Calculated properties

Crystal, Symmetry, System, Theory, Remark, Result
YBiO3, Pnma, "Sn-on-Bi substitution (Sn_Bi), defect formation energy minimized over growth conditions", r²SCAN with HSE06 band edges, -, defect formation energy E^f for a mid-gap Fermi level 1.56 eV
CdAl4As4Se, R3m, "Cd vacancy (V_Cd), defect formation energy minimized over growth conditions", r²SCAN with HSE06 band edges, further charges may be stable, defect formation energy E^f for a mid-gap Fermi level 1.12 eV
La11Y5O24, C2, "(110) surface, ending in LaO2 over Y2O2, LaO2 and LaO3 and, on the other side, ending in La3O4 over LaO2", r2SCAN, -, mean surface energy γ 0.96 J/m^2; E_CBM − ESS (lowest unoccupied surface state) 0.37 eV; mean direction-averaged surface stress (tensile positive) 0.4 N/m
SbAsTeSe2, R3m, "N-on-Te substitution (N_Te), defect formation energy minimized over growth conditions", r²SCAN+rVV10 with HSE06 band edges, -, defect formation energy E^f for a mid-gap Fermi level 2.83 eV
LiSn(NH2)3, P21/c, -, r²SCAN+rVV10, -, bulk interlayer spacing 5.65 Å; shortest interlayer contact distance d_min 2.20 Å
monoclinic ZrO2, P21/c, Al on Zr's site next to Ge on Zr's site, PBE0, -, E_bind for Al_Zr× + Ge_Zr× → (Al_Zr-Ge_Zr)× (> 0 is attractive) 0.42 eV; E_bind for Al_Zr′ + Ge_Zr× → (Al_Zr-Ge_Zr)′ (> 0 is attractive) 0.29 eV; E_bind for Al_Zr′ + Ge_Zr′′ → (Al_Zr-Ge_Zr)′′′ (> 0 is attractive) 0.05 eV
ordered Cd0.75Zn0.25Te, I-42m, "Cd vacancy (V_Cd), position 2a, x/a = 0, y/b = 0, z/c = 0", r²SCAN+rVV10 with HSE06 band edges, -, (2+/0) CTL above the VBM 0.15 eV; (2+/0) CTL below the CBM 1.56 eV; (0/1−) CTL above the VBM 0.27 eV; (0/1−) CTL below the CBM 1.44 eV; (1−/2−) CTL above the VBM 0.42 eV; (1−/2−) CTL below the CBM 1.29 eV
K4GeSe4, P-43n, "K vacancy (V_K), Wyckoff 8e, fractional coordinates (0.15, 0.15, 0.15), defect formation energy minimized over allowed chemical potentials", r²SCAN+rVV10 with HSE06 band edges, further charges may be stable, charge-state 0 formation energy (EF at the VB maximum) 0.93 eV; charge-state -1 formation energy (EF at the VB maximum) 2.11 eV
Na3Th(PO4)(P2O7), P-1, "(010) surface, terminated by O over half a plane of Na and O, from the bulk band edges", r2SCAN, -, conduction band minimum below the vacuum level 1.31 eV
ordered Mg0.5Cd0.5Se, P3m1, "Cd-on-Se antisite (Cd_Se), position 1a, x/a = 0, y/b = 0, z/c = 0.63", DD-RSH-CAM, -, (2+/1+) CTL above the VBM 2.28 eV; (2+/1+) CTL below the CBM 0.81 eV; (1+/0) CTL above the VBM 2.37 eV; (1+/0) CTL below the CBM 0.72 eV
AgCuIn2Se4(102) slab, I-42m, terminated by Se over AgCuIn2Se2, r²SCAN+rVV10, -, change in distance of the outermost Se atoms from the slab midplane on relaxation -0.01 Å
LaGe(010) slab, Cmcm, terminated by La over 2 Ge, r2SCAN, -, change in distance of the outermost La atoms from the slab midplane on relaxation -0.33 Å